Calculated properties

Task: estimate the PBE0-D3(BJ)/SMD//B3LYP-D4 result for the reaction in which HF2⁻ cleaves the Hf–N bond of Hf(OH)3-NH2, a model fragment of an oxidised hafnium nitride surface, in an aqueous medium (3 additional explicit water molecules, 1 M etchant, pathway in which the metal first binds the incoming group) (remark: this method missed its lab check; the metal has fewer neighbors than in many solids, so may react far more easily than its film; the metal may hold too few waters; ωB97M-V's barriers on metals are below measured ones).
Answer: Gibbs energy barrier at 25 °C (largest rise from the reactants or any minimum reached first) 50.8 kJ/mol and log10 of the Eyring rate per bond in s⁻¹ (25 °C, 1 mol/L of etchant) 3.9

Task: estimate the PBE0-D3(BJ)/SMD//B3LYP-D4 result for Si-C bond breaking by OH⁻ in the water-solvated SiF3-CH3 cluster model of a low-permittivity organosilicate (3 additional explicit water molecules, 1 M etchant, associative mechanism) (remark: this method missed its lab check).
Answer: Gibbs energy barrier at 25 °C (largest rise from the reactants or any minimum reached first) 135.2 kJ/mol and log10 of the Eyring rate per bond in s⁻¹ (25 °C, 1 mol/L of etchant) -10.9

Q: What does ωB97M-V/C-PCM//B3LYP-D4 give for NH3-promoted Si–N hydrolysis of the silicon nitride model cluster Si(NHSiH3)3-NH2 in water (3 additional explicit water molecules, 1 M etchant, associative mechanism) (remark: this method missed its lab check; ωB97M-V's Si-N barriers are far below those from measured etch rates)?
A: The Gibbs energy barrier at 25 °C (largest rise from the reactants or any minimum reached first) is 81.4 kJ/mol and the log10 of the Eyring rate per bond in s⁻¹ (25 °C, 1 mol/L of etchant) is -1.5.

Q: What does LC-ωPBE-D3(BJ)/SMD//B3LYP-D4 give for hydrolysis of the Si-O bond in Si(OH)3-OB(OH)2 (a borosilicate glass cluster model) by water in aqueous solution (neat H₂O, associative path, 3 added explicit H₂O) (remark: this method missed its lab check)?
A: The Gibbs energy barrier at 25 °C (largest rise from the reactants or any minimum reached first) is 76.9 kJ/mol and the log10 of the Eyring rate per bond in s⁻¹ (25 °C, in pure water) is -0.7.

Q: What does PBE0-D3(BJ)/SMD//B3LYP-D4 give for the aqueous cleavage of the P-O bond of [PH(O)2-OCH2CH3]⁻ by acid hydrolysis with H3O⁺ (3 further explicit waters, etchant at 1 mol/L, direct path with no adduct) (remark: this method missed its lab check)?
A: The Gibbs energy barrier at 25 °C (largest rise from the reactants or any minimum reached first) is 113.1 kJ/mol and the log10 of the Eyring rate per bond in s⁻¹ (25 °C, 1 mol/L of etchant) is -7.0.

Task: estimate the r2SCAN-D4/SMD//B3LYP-D4 result for the aqueous cleavage of the Si-O bond of Si(SiH3)3-OH (a cluster model of silicon) by HF2⁻ (3 further explicit waters, etchant at 1 mol/L, associative path) (remark: this method missed its lab check).
Answer: Gibbs energy barrier at 25 °C (largest rise from the reactants or any minimum reached first) 49.7 kJ/mol and log10 of the Eyring rate per bond in s⁻¹ (25 °C, 1 mol/L of etchant) 4.1

Task: estimate the r2SCAN-D4/SMD//B3LYP-D4 result for Si-H cleavage by H2O(l) in SiF3-H (neat H₂O, associative path, 3 added explicit H₂O) (remark: this method missed its lab check).
Answer: Gibbs energy barrier at 25 °C (largest rise from the reactants or any minimum reached first) 40.9 kJ/mol and log10 of the Eyring rate per bond in s⁻¹ (25 °C, in pure water) 5.6

Task: estimate the ωB97M-V/C-PCM//B3LYP-D4 result for the aqueous cleavage of the Si-B bond of Si(OH)3-BH3⁻ (a cluster model of boron-doped silicon) by water (3 additional explicit water molecules, pure water, direct pathway without an adduct, not the lowest path found) (remark: this method missed its lab check).
Answer: Gibbs energy barrier at 25 °C (largest rise from the reactants or any minimum reached first) 142.7 kJ/mol